{"formula": "1T-NbSe2", "sg": "P-3m1", "case": "at 4 GPa", "xc": "PBEsol+DMFT", "largest persistent d-electron local moment in the paramagnet [Bohr magnetons]": 0.158, "largest instantaneous d-shell magnetic moment [Bohr magnetons]": 1.710, "mass enhancement m*/m": 1.114}
{"formula": "perovskite YRuO3", "case": "biaxially strained by +1.6% in the (010) plane", "xc": "PBEsol+DMFT", "largest persistent d-electron local moment in the paramagnet [Bohr magnetons]": 0.793, "largest instantaneous d-shell magnetic moment [Bohr magnetons]": 1.417, "mass enhancement m*/m": 3.187}
{"formula": "stannite Cu2MnGeSe4", "xc": "PBEsol+DMFT", "largest persistent d-electron local moment in the paramagnet [Bohr magnetons]": 4.474, "largest instantaneous d-shell magnetic moment [Bohr magnetons]": 4.519}
{"formula": "CoRu2Cu", "sg": "P4/mmm", "xc": "PBEsol+DMFT", "largest persistent d-electron local moment in the paramagnet [Bohr magnetons]": 0.520, "largest instantaneous d-shell magnetic moment [Bohr magnetons]": 1.598, "mass enhancement m*/m": 1.547}
{"formula": "LaCr2Si2C", "sg": "P4/mmm", "case": "uniaxial [001] strain of -1%", "xc": "PBEsol+DMFT", "largest persistent d-electron local moment in the paramagnet [Bohr magnetons]": 0.610, "largest instantaneous d-shell magnetic moment [Bohr magnetons]": 1.987, "mass enhancement m*/m": 1.629}
{"formula": "SrZrPd2", "sg": "P4/mmm", "case": "-1.5% biaxial strain in the (001) plane", "xc": "PBEsol+DMFT", "largest persistent d-electron local moment in the paramagnet [Bohr magnetons]": 0.008, "largest instantaneous d-shell magnetic moment [Bohr magnetons]": 0.698, "mass enhancement m*/m": 1.005}
{"formula": "Mn3Pt", "sg": "P4mm", "xc": "PBEsol+DMFT", "remark": "not the ground state", "largest persistent d-electron local moment in the paramagnet [Bohr magnetons]": 1.920, "largest instantaneous d-shell magnetic moment [Bohr magnetons]": 2.726, "mass enhancement m*/m": 4.231}
{"formula": "TaVPt2", "sg": "P4/mmm", "xc": "PBEsol+DMFT", "largest persistent d-electron local moment in the paramagnet [Bohr magnetons]": 0.420, "largest instantaneous d-shell magnetic moment [Bohr magnetons]": 1.927, "mass enhancement m*/m": 1.254}
{"formula": "Fe2Si", "sg": "P-3m1", "case": "+0.5% biaxial strain in the (0001) plane", "xc": "PBEsol+DMFT", "largest persistent d-electron local moment in the paramagnet [Bohr magnetons]": 2.301, "largest instantaneous d-shell magnetic moment [Bohr magnetons]": 2.573}
{"formula": "Hf2Ni2GaSb", "sg": "I-42d", "xc": "PBEsol+DMFT", "largest persistent d-electron local moment in the paramagnet [Bohr magnetons]": 0.025, "largest instantaneous d-shell magnetic moment [Bohr magnetons]": 1.006}
{"formula": "CrMn2Ni", "sg": "P4/mmm", "case": "uniaxial [100] strain of +0.75%", "xc": "PBEsol+DMFT", "largest persistent d-electron local moment in the paramagnet [Bohr magnetons]": 3.435, "largest instantaneous d-shell magnetic moment [Bohr magnetons]": 3.621}
{"formula": "Ti2VIr2CuGa2", "sg": "P-4m2", "xc": "PBEsol+DMFT", "largest persistent d-electron local moment in the paramagnet [Bohr magnetons]": 1.840, "largest instantaneous d-shell magnetic moment [Bohr magnetons]": 2.491}